Simulation summary

Cu2O(100) with 5.6 bridging OH per nm² (a model of copper's native oxide), carrying the product of O-H* + Ru(acac)2(CO)2 → O-Ru(acac)(CO)2* + Hacac, reaction Ru(acac)(CO)2* + H2 → RuH(CO)2* + Hacac, simulation cell cross-section 1.43 nm²; r2SCAN+rVV10 (remark: not checked against measurements; the precursor's own reaction is doubtful; the reference surface relaxed to a lower form; the surface rearranged as it relaxed); ΔE_rxn (separated reactants → adsorbed products): -0.71 eV; reaction energy including product desorption, relative to the separated reactants: 0.94 eV; E(separated products) − E(separated reactants), with the surface annealed: 0.83 eV; reaction energy for desorption of the gaseous product: 1.64 eV
clean (100) surface of TiN, tris(cyclopentadienyl)lanthanum adsorbed, simulation cell cross-section 1.16 nm²; r2SCAN+rVV10; μ_cell(after adsorption) − μ_cell(before adsorption), positive for the positive end outward: -0.21 e Å; work function change upon adsorption: 0.30 eV; ZPE correction to E_ads: 0.02 eV; adsorption entropy from harmonic vibrational frequencies at 250 °C and 1 bar: -203 J/(mol K)
bare tungsten(110), reaction Ta(NMe2)5 → Ta(NMe2)4* + NMe2* (Ta(NMe2)5 = pentakis(dimethylamido)tantalum) at a full inhibitor layer of (dimethylamino)trimethylsilane (bound by SiMe3(NMe2) → SiC5H14N* + ½ H2; 2.0 per nm²), less one molecule per cell,, surface cell area 1.48 nm², p = 10 Pa; transition-state theory on optB88-vdW//r2SCAN+rVV10 (remark: not checked against measurements; its electronic state is in doubt; the top may be a constrained point on the way into the layer; with estimated vibrations); log10(k/s⁻¹) from the adsorbed state at 250 °C: 0.4
dried amorphous SiO2, with strained, exposed Si and 1.4 free OH per nm², reaction [C6H5N]H* + Ru(EtCp)2 → [C6H5N]Ru(EtCp)* + EtCpH (Ru(EtCp)2 = bis(ethylcyclopentadienyl)ruthenium) at a full inhibitor layer of aniline (bound by aniline → C6H6N* + H*; 1.4 per nm²), 1.45 nm² cell, gas at 10 Pa; transition-state theory on rev-vdW-DF2//r2SCAN+rVV10 (remark: not checked against measurements; one patch of a glass that a learned potential made; the slab has a lower form; with estimated vibrations); Arrhenius activation energy Ea with the adsorbed state as initial state, T = 250 °C: 2.80 eV; log10(k/s⁻¹) from the adsorbed state at 250 °C: -15.9; log10 of the rate constant of the reverse reaction in s⁻¹ at 250 °C: 3.5; Ea for desorption of the gaseous product (Arrhenius, 250 °C): 0.78 eV; log10 of the desorption rate constant of the gaseous product in s⁻¹ at 250 °C: 13.0; log10 of the reaction probability at 250 °C: -27.0
OH- and H-passivated Si(100)-(2×1) with one of each on every dimer and the OH groups lined up on a single side of the row, reaction Si-H* + Hf(NEtMe)4 → Si-Hf(NEtMe)3* + HNEtMe (Hf(NEtMe)4 = tetrakis(ethylmethylamido)hafnium), simulation cell cross-section 1.18 nm²; r2SCAN+rVV10 (remark: this method missed its lab check on barriers; crowded by its periodic images); activation barrier from the adsorbed state: 1.02 eV; apparent barrier (transition state vs. separated reactants): -0.24 eV
hydroxyl-covered hexagonal La2O3(0001) (OH coverage 10.0 nm⁻²), RuO4 adsorbed, simulation cell cross-section 1.20 nm²; HSE06-D3(BJ)//r2SCAN+rVV10 (remark: not checked against measurements; an electron probably moves on adsorption; its electronic state is in doubt; the slab has a lower form; the surface has many forms, and lower ones may exist); molecular adsorption energy (negative if bound): -0.96 eV
bare molybdenum(110), MoCl5 adsorbed on a full inhibitor layer of FC6H4NH2 (bound by FC6H4NH2 → C6H5NF* + ½ H2; 2.6 per nm²), surface cell area 1.54 nm², p = 10 Pa; transition-state theory on rev-vdW-DF2//r2SCAN+rVV10 (remark: not checked against measurements; the adsorbed precursor is ionized, so this holds only at about one per cell; with estimated vibrations); lg θeq for molecular adsorption at 400 °C, with no reactions considered: -2.5
amorphous HfO2 with 6.7×10¹⁴ OH/cm², bis(cyclopentadienyl)cobalt adsorbed, surface cell area 1.19 nm², p = 10 Pa; transition-state theory on HSE06-D3(BJ)//r2SCAN+rVV10 (remark: not checked against measurements; one patch of a glass that a learned potential made); lg θeq for molecular adsorption at 250 °C, with no reactions considered: -1.6
bare ruthenium(0001), reaction CH3S* → CH3* + S* at a full inhibitor layer of methanethiol (bound by MeSH → CH3S* + ½ H2; 6.3 per nm²), simulation cell cross-section 1.57 nm²; transition-state theory on optB88-vdW//r2SCAN+rVV10 (remark: r2SCAN+rVV10 missed its lab check on layers' densities and losses; the product can fall back, so it assumes a further step that takes 1 s; the products may lie far above their lowest places; with estimated vibrations); log10 of the site-normalized net reaction rate in s⁻¹ at 150 °C, with competing channels neglected: -0.3; log10 of the site-normalized net reaction rate in s⁻¹ at 350 °C, with competing channels neglected: -0.4; log10 of the site-normalized net reaction rate in s⁻¹ at 450 °C, with competing channels neglected: -0.5
bare copper(111), reaction Hf(NMe2)4 → C8H23HfN4* + H* (by C-H scission; Hf(NMe2)4 = tetrakis(dimethylamido)hafnium) at a full inhibitor layer of octylphosphonic acid (bound by OctPO3H2 → PC8H18O3* + ½ H2; 5.4 per nm²), surface cell area 1.48 nm², p = 10 Pa; transition-state theory on rev-vdW-DF2//r2SCAN+rVV10 (remark: not checked against measurements; a structure isn't fully relaxed; a surface atom is drawn up, over an unknown barrier; from a constrained structure, not a true saddle; its electronic state is in doubt; the final products' energy is unknown; the inhibitors move aside, over an unknown barrier; with estimated vibrations); log10 of the site-normalized net reaction rate in s⁻¹ at 150 °C, with competing channels neglected: -61.8; log10 of the site-normalized net reaction rate in s⁻¹ at 250 °C, with competing channels neglected: -51.0; log10 of the site-normalized net reaction rate in s⁻¹ at 350 °C, with competing channels neglected: -43.7
bare C54-TiSi2(001), MoCl5 adsorbed on a full inhibitor layer of bis(dimethylamino)dimethylsilane (bound by SiMe2(NMe2)2 → SiC4H12N* + C2H6N*; 1.3 per nm²), 1.57 nm² cell; transition-state theory on r2SCAN+rVV10 (remark: not checked against measurements; the inhibitors move aside, over an unknown barrier; the slab has a lower form; with estimated vibrations); kB T² d ln k_des/dT for molecular desorption at 400 °C: 5.88 eV; lg(A/s⁻¹) for desorption of the undissociated molecule, T = 400 °C: 19.4; log10 of the molecular desorption rate constant in s⁻¹ at 250 °C: -37.3; log10 of the molecular desorption rate constant in s⁻¹ at 400 °C: -24.6; log10 of the molecular desorption rate constant in s⁻¹ at 550 °C: -16.6
amorphous Si3N4 with 4.3 NH2 and 4.3 NH per nm², reaction [C9H21NO3Si]H* + Ru(EtCp)2 → [C9H21NO3Si]Ru(EtCp)* + EtCpH (Ru(EtCp)2 = bis(ethylcyclopentadienyl)ruthenium) at a full inhibitor layer of (3-aminopropyl)triethoxysilane (bound by APTES → SiC9H22NO3* + H*; 1.7 per nm²), less one molecule per cell,, 1.16 nm² cell, gas at 10 Pa; transition-state theory on HSE06-D3(BJ)//r2SCAN+rVV10 (remark: not checked against measurements; its edge-sharing tetrahedra may be unusually reactive; one patch of a glass that a learned potential made; the slab has a lower form; with estimated vibrations); log10 of the site-normalized net reaction rate in s⁻¹ at 150 °C, with competing channels neglected: -28.2; log10 of the site-normalized net reaction rate in s⁻¹ at 250 °C, with competing channels neglected: -22.9; log10 of the site-normalized net reaction rate in s⁻¹ at 350 °C, with competing channels neglected: -19.5
amorphous Al2O3 with 7.2 OH per nm², reaction O-[C4H12NSi]* + Mo(NtBu)2(NMe2)2 → O-Mo(NtBu)2(NMe2)* + [C4H12NSi]NMe2 (Mo(NtBu)2(NMe2)2 = bis(tert-butylimido)bis(dimethylamido)molybdenum) at a full inhibitor layer of bis(dimethylamino)dimethylsilane (bound by SiMe2(NMe2)2 + H* → SiC4H12N* + C2H7N; 1.8 per nm²), less one molecule per cell,, 1.11 nm² cell, gas at 10 Pa; transition-state theory on HSE06-D3(BJ)//r2SCAN+rVV10 (remark: not checked against measurements; an unconfirmed saddle; crowded by its periodic images; one patch of a glass that a learned potential made; other bonds change too; the slab has a lower form; with estimated vibrations); log10 of the site-normalized net reaction rate in s⁻¹ at 150 °C, with competing channels neglected: -12.8; log10 of the site-normalized net reaction rate in s⁻¹ at 250 °C, with competing channels neglected: -11.5; log10 of the site-normalized net reaction rate in s⁻¹ at 350 °C, with competing channels neglected: -10.7
GaN(0001) surface terminated by OH on three quarters of the top Ga and by H2O on the remaining quarter, reaction MoF6 → MoF5* + F*, simulation cell cross-section 1.05 nm²; ωB97M-V//r2SCAN+rVV10 (remark: r2SCAN+rVV10 missed its lab check on barriers; includes a surface proton's move; other bonds change too; the polar slab has an unscreened field; the saddle may be that of another motion; the slab has a lower form); activation barrier from the adsorbed state: 1.26 eV
clean c-TaN(100), distorted, reaction RuCpEt(CO)2 → C9H9O2Ru* + H* (by C-H scission, on the surface's metal atoms; RuCpEt(CO)2 = dicarbonyl(cyclopentadienyl)(ethyl)ruthenium), simulation cell cross-section 1.54 nm²; r2SCAN+rVV10 (remark: this method missed its lab check on barriers; a structure isn't fully relaxed; the ideal slab's distortion is peculiar to this cell); activation barrier from the adsorbed state: 1.42 eV; apparent barrier (transition state vs. separated reactants): -1.56 eV
hydroxylated m-ZrO2(-111) surface (4.5 bridging OH/nm²), reaction [C5H7O2]* + Zr(NMe2)4 → NMe2* + [C5H7O2]Zr(NMe2)3* (Zr(NMe2)4 = tetrakis(dimethylamido)zirconium) at a full inhibitor layer of acetylacetone (enol) (bound by Hacac + OH* → C5H7O2* + H2O; 3.0 per nm²), simulation cell cross-section 1.33 nm²; r2SCAN+rVV10 (remark: not checked against measurements; other bonds change too); ΔE_rxn (separated reactants → adsorbed products): 1.59 eV